Calculated properties

1. PbCu₂GeS₄ (0001) in P3₁21, against: CdTe: band alignment (HSE06, as a correction to r²SCAN+rVV10) barrier for electrons from CdTe by HSE06 at the most stable face 1.07 eV, barrier for holes from CdTe by HSE06 at the most stable face -0.6 eV, limiting barrier from CdTe by HSE06 -0.60 eV